* ZnMgNBr (space group R3m): PBE+D3(BJ) formation energy -0.69 eV/atom
* ZrHfSr₂O₆ (space group P4/mmm): DFT-PBEsol formation energy -3.40 eV/atom
* MoWS₂Te₂ (space group P-6m2): rVV10 formation energy -0.46 eV/atom
* Mo₃TiTe₈ (space group P-6m2): rev-vdW-DF2 formation energy -0.33 eV/atom
* NiCoRuGe₆ (space group P3m1): DFT (r2SCAN) (remark: doubtful: it includes the strain energy of another functional's geometry) formation energy -0.07 eV/atom
* CdCs₂F₂Cl₂ (space group P4/mmm): DFT (r2SCAN) (remark: doubtful: it includes the strain energy of another functional's geometry) formation energy -2.33 eV/atom
* Sc₂MgGeO₆ (space group P2₁/c): r2SCAN+D3(BJ) (remark: doubtful: it includes the strain energy of another functional's geometry) formation energy -3.12 eV/atom
* NiNbGe₂Si₂ (space group F222): MACE-MPA-0 (machine-learned potential) formation energy -0.13 eV/atom